Simulation summary

amorphous Al2O3 surface with OH at an areal density of 7.2 nm⁻², surface Al atom (bonded to 5 O, and to F of the adsorbate; 3.5 Å below the adsorbate-free surface's top heavy atom) beside reacted XeF2 (split into Xe (with no bond to the surface) and 2 × F (on Al)), surface concentration Γ = 0.90 nm⁻² / r2SCAN ΔSCF on r2SCAN+rVV10 geometries (remark: its lab check passed, but had no case like this; one small patch, and a learned potential made the glass; the surface is metastable, as it has a lower form; its calibration, in a metal, may not carry over; other products may be lower) / binding energy Eb of the aluminum 2p3/2 level with respect to the vacuum level of the surface without adsorbates (calibrated to one measured line) 79.13 eV